Calculations on the (100) surface of Sc2ZnGe2 (space group P4/mbm) (sites: 1) with RPA, on RPBE's structures yield an adsorption energy of H in the RPA of -0.51 eV, an adsorption energy of CO in the RPA of -0.70 eV and an adsorption energy of H less that of CO in the RPA of 0.19 eV.

With RPA, on RPBE's structures, we obtain for the (112) surface plane of Cu2 Ge2 Ho1 (space group #139) (sites: 1) an adsorption energy of H in the RPA of -0.52 eV, an adsorption energy of CO in the RPA of -0.60 eV and an adsorption energy of H less that of CO in the RPA of 0.08 eV.

With RPA, on RPBE's structures, we obtain for the (112̄2) surface plane of Hf1 N3 Sc2 (space group #164) (sites: 1) an adsorption energy of H in the RPA of -1.41 eV, an adsorption energy of S in the RPA of -4.11 eV and an adsorption energy of H less that of S in the RPA of 2.70 eV.

With RPA, on RPBE's structures, we obtain for the (112̄0) surface plane of Ga2 Hf1 Ru3 (space group #164) an adsorption energy of H in the RPA of -0.70 eV.

Calculations on the (112) surface plane of Al2 As1 P1 (space group #115) (sites: 1) with RPA, on RPBE's structures yield an adsorption energy of H in the RPA of 0.69 eV.

With RPA, on RPBE's structures, we obtain for the (0001) surface of MoPd3 (space group R-3m) an adsorption energy of H in the RPA of -0.50 eV, an adsorption energy of CO in the RPA of -1.34 eV and an adsorption energy of H less that of CO in the RPA of 0.83 eV.

With RPA, on RPBE's structures, we obtain for the (111) surface plane of Ir2 La1 Zn2 (space group #123) an adsorption energy of H in the RPA of -0.78 eV.

Calculations on the (110) surface of Pt3Bi2S2 (space group I213) with RPA, on RPBE's structures yield an adsorption energy of H in the RPA of -0.64 eV, an adsorption energy of CO in the RPA of -1.72 eV and an adsorption energy of H less that of CO in the RPA of 1.08 eV.

With RPA, on RPBE's structures, we obtain for the (110) surface of MgAu2 (space group I4/mmm) (sites: 1) an adsorption energy of H in the RPA of 0.09 eV.

With RPA, on RPBE's structures, we obtain for the (001) surface of GdNi2Sn (space group Pmma) (sites: 1) an adsorption energy of H in the RPA of 0.00 eV, an adsorption energy of N in the RPA of -0.09 eV and an adsorption energy of H less that of N in the RPA of 0.10 eV.

Calculations on the (111) surface of L12 CrPd3 (space group Pm-3m) with RPA, on RPBE's structures yield an adsorption energy of H in the RPA of -0.55 eV.

With RPA, on RPBE's structures, we obtain for the (111) surface plane of L12 FePd₃ (sites: 1) an adsorption energy of H in the RPA of -0.59 eV, an adsorption energy of S in the RPA of -1.45 eV and an adsorption energy of H less that of S in the RPA of 0.86 eV.